Calculated properties

Compound & System & Theory & Remark & Net Ru growth per cycle (100 °C) [atoms/nm²] \\
\hline
Ru thermal ALD on the Ru(10$\bar{1}$5) surface with Ru(acac)3 as the precursor and SiH$_4$ as the co-reactant & doses: 10 Pa for 2 s then 100 Pa for 10 s, with 5 s purges, acac: acetylacetonate & a mean-field microkinetic model on rev-vdW-DF2 (worse than guessing on published processes) & this model missed its lab check; every site acts as a step edge in the model; the precursor already loosens a ligand as it lands; the model has no sink for the precursor's carbon, so any that stays limits growth; saturation is unsure, as dense layers rebuild the surface; no growth of Ru, with solid SiO2 favoured; that may be false, as this functional puts deposition too far uphill & 0.00 \\